First-principles data

formula	system	method	remark	result
gas-phase reaction TaO(OEt)3 → TaO(OEt)2 + OEt	-	PBE0-D3(BJ)	not checked against measurements	bond dissociation enthalpy at 298 K 458.0 kJ/mol; reaction entropy at 298 K and 1 bar 190 J/(mol K)
gas-phase reaction YCp2(NHtBu) → YCp2 + NHtBu	-	ωB97M-V//PBE0-D3(BJ)	not checked against measurements	bond dissociation enthalpy at 298 K 393.2 kJ/mol; Gibbs energy of reaction at 298 K and 1 bar 334 kJ/mol; Gibbs energy of reaction at 500 K and 1 bar 292 kJ/mol; Gibbs energy of reaction at 700 K and 1 bar 250 kJ/mol
gas-phase reaction HfCl4(NHMe2) → HfCl4 + HNMe2	-	ωB97M-V//PBE0-D3(BJ) in PySCF	not checked against measurements	bond dissociation enthalpy at 298 K 112.2 kJ/mol
the gas-phase reaction Ca(guan)2 → Ca(guan) + guan	guan: N,N'-diisopropyl-2-dimethylamidoguanidinato	ωB97M-V//PBE0-D3(BJ)	not checked against measurements	bond dissociation enthalpy at 298 K 431.4 kJ/mol; Gibbs energy of reaction at 298 K and 1 bar 366 kJ/mol; Gibbs energy of reaction at 500 K and 1 bar 319 kJ/mol; Gibbs energy of reaction at 700 K and 1 bar 272 kJ/mol
the gas-phase reaction LaCp3(PH3) → LaCp3 + PH3	-	ωB97M(2)//PBE0-D3(BJ)	not checked against measurements	bond dissociation enthalpy at 298 K 50.7 kJ/mol
gas-phase reaction Ru(CO)4(OH2) → Ru(CO)3(OH2) + CO	-	PBE0-D3(BJ)	this method missed its lab check	bond dissociation enthalpy at 298 K 112.5 kJ/mol; reaction entropy at 298 K and 1 bar 148 J/(mol K)
gas-phase reaction BiEt3 → BiEt2 + Et	-	ωB97M(2)//PBE0-D3(BJ)	not checked against measurements	bond dissociation enthalpy at 298 K 205.8 kJ/mol
gas-phase reaction InCl2(SH) → InCl2 + SH	-	PBE0-D3(BJ)	not checked against measurements	bond dissociation enthalpy at 298 K 287.2 kJ/mol; reaction entropy at 298 K and 1 bar 146 J/(mol K)
gas-phase reaction ZnH(nPr) → ZnH + nPr	-	ωB97M-V//PBE0-D3(BJ)	this method missed its lab check	bond dissociation enthalpy at 298 K 285.9 kJ/mol; Gibbs energy of reaction at 298 K and 1 bar 239 kJ/mol; Gibbs energy of reaction at 500 K and 1 bar 206 kJ/mol; Gibbs energy of reaction at 700 K and 1 bar 174 kJ/mol
gas-phase reaction Sn(acac)2 → Sn(acac) + acac	acac: acetylacetonato	r2SCAN-D4//PBE0-D3(BJ)	not checked against measurements	bond dissociation enthalpy at 298 K 344.5 kJ/mol
gas-phase reaction GeMe3(NHiPr) → GeMe3 + NHiPr	-	ωB97M(2)//PBE0-D3(BJ)	not checked against measurements	bond dissociation enthalpy at 298 K 353.2 kJ/mol
the gas-phase reaction GaMe2(OEt) → GaMe(OEt) + Me	-	ωB97M-V//PBE0-D3(BJ)	not checked against measurements	bond dissociation enthalpy at 298 K 314.7 kJ/mol; Gibbs energy of reaction at 298 K and 1 bar 267 kJ/mol; Gibbs energy of reaction at 500 K and 1 bar 233 kJ/mol; Gibbs energy of reaction at 700 K and 1 bar 199 kJ/mol
gas-phase reaction Zr(SiCl3)(NMe2)3 → Zr(NMe2)3 + SiCl3	-	PBE0-D3(BJ)	not checked against measurements	bond dissociation enthalpy at 298 K 316.1 kJ/mol; reaction entropy at 298 K and 1 bar 190 J/(mol K)
gas-phase reaction AlMe2Cl(SMe2) → AlMe2Cl + Me2S	-	ωB97M(2)//PBE0-D3(BJ)	this method missed its lab check	bond dissociation enthalpy at 298 K 86.7 kJ/mol
gas-phase reaction TeHPh → TeH + Ph	-	r2SCAN-D4//PBE0-D3(BJ)	not checked against measurements; spin-orbit coupling is treated only roughly	bond dissociation enthalpy at 298 K 240.3 kJ/mol
gas-phase reaction GeHEt3 → GeHEt2 + Et	-	CCSD(T)//PBE0-D3(BJ)	-	bond dissociation enthalpy at 298 K 321.4 kJ/mol
gas-phase reaction SiCl4(PH3) → SiCl4 + PH3	-	CCSD(T)//PBE0-D3(BJ)	not checked against measurements; a ligand is only loosely held	bond dissociation enthalpy at 298 K 1.9 kJ/mol
gas-phase reaction YCl2(NHMe) → YCl2 + NHMe	-	PBE0-D3(BJ)	not checked against measurements	bond dissociation enthalpy at 298 K 377.6 kJ/mol; reaction entropy at 298 K and 1 bar 163 J/(mol K)
gas-phase reaction ZrEt → Zr + Et	-	ωB97M-V//PBE0-D3(BJ)	not checked against measurements; a ground state's spin is unsure; spin-orbit coupling is treated only roughly	bond dissociation enthalpy at 298 K 222.8 kJ/mol; Gibbs energy of reaction at 298 K and 1 bar 186 kJ/mol; Gibbs energy of reaction at 500 K and 1 bar 161 kJ/mol; Gibbs energy of reaction at 700 K and 1 bar 134 kJ/mol
gas-phase reaction Hf(NMe2)3(OEt) → Hf(NMe2)3 + OEt	-	ωB97M(2)//PBE0-D3(BJ)	not checked against measurements	bond dissociation enthalpy at 298 K 509.2 kJ/mol
the gas-phase reaction V(SiH3)Cl3 → VCl3 + SiH3	-	CCSD(T)//PBE0-D3(BJ)	not checked against measurements; the program warned about an electronic state	bond dissociation enthalpy at 298 K 165.9 kJ/mol
gas-phase reaction SeMe(OH) → SeMe + OH	-	CCSD(T)//PBE0-D3(BJ)	not checked against measurements	bond dissociation enthalpy at 298 K 263.0 kJ/mol
the gas-phase reaction AlH2(NCO) → AlH2 + NCO	-	PBE0-D3(BJ)	not checked against measurements	bond dissociation enthalpy at 298 K 505.7 kJ/mol; reaction entropy at 298 K and 1 bar 152 J/(mol K)
gas-phase reaction SbCl2(NCO) → SbCl2 + NCO	-	PBE0-D3(BJ)	not checked against measurements	bond dissociation enthalpy at 298 K 322.9 kJ/mol; reaction entropy at 298 K and 1 bar 158 J/(mol K)
gas-phase reaction AlH2(iBu) → AlH2 + iBu	-	CCSD(T)//PBE0-D3(BJ)	not checked against measurements	bond dissociation enthalpy at 298 K 324.6 kJ/mol
gas-phase reaction WMeF5 → WF5 + Me	-	ωB97M(2)//PBE0-D3(BJ)	-	bond dissociation enthalpy at 298 K 203.1 kJ/mol
gas-phase reaction HfF4(PMe3) → HfF4 + PMe3	-	ωB97M-V//PBE0-D3(BJ)	not checked against measurements	bond dissociation enthalpy at 298 K 85.1 kJ/mol; Gibbs energy of reaction at 298 K and 1 bar 42 kJ/mol; Gibbs energy of reaction at 500 K and 1 bar 10 kJ/mol; Gibbs energy of reaction at 700 K and 1 bar -22 kJ/mol
gas-phase reaction ZrCl(OH)3 → ZrCl(OH)2 + OH	-	PBE0-D3(BJ)	not checked against measurements	bond dissociation enthalpy at 298 K 508.2 kJ/mol; reaction entropy at 298 K and 1 bar 142 J/(mol K)
gas-phase reaction Ru(PhEt)(chd) → Ru(chd) + PhEt	PhEt: ethylbenzene, chd: 1,3-cyclohexadiene	ωB97M(2)//PBE0-D3(BJ)	not checked against measurements; far from the other functionals	bond dissociation enthalpy at 298 K 363.6 kJ/mol
the gas-phase reaction Sc(dmap)3 → Sc(dmap)2 + dmap	dmap: 1-dimethylamino-2-propoxo	PBE0-D3(BJ)	not checked against measurements; the functionals disagree widely	bond dissociation enthalpy at 298 K 485.1 kJ/mol; reaction entropy at 298 K and 1 bar 239 J/(mol K)
gas-phase reaction Ru(EtCp)Et(CO)2 → Ru(EtCp)Et(CO) + CO	-	ωB97M(2)//PBE0-D3(BJ)	this method missed its lab check	bond dissociation enthalpy at 298 K 142.9 kJ/mol
the gas-phase reaction AlH3(SMe2) → AlH3 + Me2S	-	PBE0-D3(BJ)	this method missed its lab check	bond dissociation enthalpy at 298 K 97.1 kJ/mol; reaction entropy at 298 K and 1 bar 133 J/(mol K)